With LDA, we obtain for NbVO4 (Cmmm) a density of states within about 0.2 eV of the Fermi level of 0.621 states/eV per atom, a spin polarisation near the Fermi level of 83.65 % and a largest spin moment on one atom of 1.533 μB.
Calculations on SrAg2 intermetallic (Fd-3m, No. 227) (at the lattice parameters of NaAg2) with PBE yield a density of states within about 0.2 eV of the Fermi level of 0.708 states/eV per atom.
Calculations on the tungsten molybdenum nitride WMoN (Imma, No. 74) (+4.5% shear deformation between [100] and [001]) with r2SCAN yield a density of states within about 0.2 eV of the Fermi level of 0.482 states/eV per atom.
Calculations on MoPt9 intermetallic (P-6m2, No. 187) (at the lattice parameters of MoRu9) with r2SCAN yield a density of states within about 0.2 eV of the Fermi level of 1.340 states/eV per atom.
Calculations on MoAg intermetallic (Cmmm, No. 65) ((100) biaxial strain, ε = -0.8%) with PBEsol yield a density of states within about 0.2 eV of the Fermi level of 0.657 states/eV per atom, a mean Fermi velocity of 5.939 10⁵ m/s, an energy relative to the unstrained cell of 0.365 meV/atom and a mean in-plane stress, positive in tension of -0.304 GPa.
Calculations on the zirconium molybdenum nitride ZrMoN2 (P-6m2, No. 187) ((10-10) biaxial strain, ε = -2%) with PBE yield a density of states within about 0.2 eV of the Fermi level of 0.506 states/eV per atom.
Calculations on GaAlB2P4 (Pmm2, No. 25) with rev-vdW-DF2 (remark: doubtful) yield a density of states within about 0.2 eV of the Fermi level of 0.327 states/eV per atom.
Calculations on RuPdCo2Ge4 (Pm) with RPBE yield a density of states within about 0.2 eV of the Fermi level of 0.387 states/eV per atom, a spin polarisation near the Fermi level of -13.19 % and a largest spin moment on one atom of 0.663 μB.
With r2SCAN, we obtain for the aluminum tin telluride AlSnTe2 (P4/mmm, No. 123) (at the lattice parameters of InSnTe2) a density of states within about 0.2 eV of the Fermi level of 0.398 states/eV per atom and a mean Fermi velocity of 6.098 10⁵ m/s.
Calculations on B2 NiMn (-1.5% strain applied along the [111] axis) with PW91 yield a density of states within about 0.2 eV of the Fermi level of 0.768 states/eV per atom, a mean Fermi velocity of 3.438 10⁵ m/s, a spin polarisation near the Fermi level of -65.25 % and a largest spin moment on one atom of 3.358 μB.
With LDA, we obtain for TaNb2W4Al intermetallic (P4/mmm, No. 123) ((110) biaxial strain, ε∥ = +3.6%, ε⊥ = 0) a density of states within about 0.2 eV of the Fermi level of 0.953 states/eV per atom.
With r2SCAN, we obtain for the bismuth iron oxide BiFeO3 (R3m, No. 160) (at p = 12 GPa) a density of states within about 0.2 eV of the Fermi level of 0.411 states/eV per atom and a spin polarisation near the Fermi level of -53.30 %.
Calculations on Ru2CoCuAl2 intermetallic (P4/mmm, No. 123) with PBE yield a density of states within about 0.2 eV of the Fermi level of 1.129 states/eV per atom, a Drude plasma energy (mean over directions) of 4.700 eV, a Drude plasma energy (in the basal plane) of 5.252 eV, a resistivity times mean free path, ρλ (mean over directions) of 7.859 10⁻¹⁶ Ω m², a resistivity times mean free path, ρλ (in the basal plane) of 6.594 10⁻¹⁶ Ω m² and a resistivity times mean free path, ρλ (along c) of 12.75 10⁻¹⁶ Ω m².
With TPSS, we obtain for WMo2 intermetallic (Fmmm, No. 69) a density of states within about 0.2 eV of the Fermi level of 0.559 states/eV per atom and a mean Fermi velocity of 7.384 10⁵ m/s.
Calculations on rock-salt ZrN (Fm-3m) (+3% biaxial strain in the (001) plane, other dimensions held) with RPBE yield a density of states within about 0.2 eV of the Fermi level of 0.367 states/eV per atom, a mean Fermi velocity of 9.287 10⁵ m/s, an energy relative to the unstrained cell of 37.67 meV/atom and a mean in-plane stress, positive in tension of 15.06 GPa.
Calculations on FeB-type TiSi (Pnma) (at 7.5 GPa) with r2SCAN yield a density of states within about 0.2 eV of the Fermi level of 0.243 states/eV per atom.
Calculations on 2H-Ag (initially HCP) with PBEsol yield a density of states within about 0.2 eV of the Fermi level of 0.290 states/eV per atom and an energy relative to the P63/mmc structure of 4.00 meV/atom.
Calculations on CuBiTeSe (Pmc2_1, No. 26) with PBE (remark: doubtful) yield a density of states within about 0.2 eV of the Fermi level of 0.092 states/eV per atom.
Calculations on the iron nickel boride Fe3NiB4 (Pm, No. 6) ((010) biaxial strain, ε∥ = +2.4%, ε⊥ = 0) with optB88-vdW yield a density of states within about 0.2 eV of the Fermi level of 0.619 states/eV per atom, a spin polarisation near the Fermi level of -54.42 % and a largest spin moment on one atom of 1.098 μB.
With PBE, we obtain for Ti7Nb2 intermetallic (P-6m2, No. 187) a density of states within about 0.2 eV of the Fermi level of 1.303 states/eV per atom.
Calculations on LiMgPdAu intermetallic (F-43m, No. 216) with r2SCAN yield a density of states within about 0.2 eV of the Fermi level of 0.313 states/eV per atom and a mean Fermi velocity of 8.833 10⁵ m/s.
Calculations on CoNi3SiGe3 (Pm, No. 6) with r2SCAN yield a density of states within about 0.2 eV of the Fermi level of 0.304 states/eV per atom.
Calculations on NiSnC (F-43m) with r2SCAN yield a density of states within about 0.2 eV of the Fermi level of 0.397 states/eV per atom and a mean Fermi velocity of 5.218 10⁵ m/s.
Calculations on AlNbAs2I2 (P2/m, No. 10) with PBE+D3(BJ) yield a density of states within about 0.2 eV of the Fermi level of 0.570 states/eV per atom.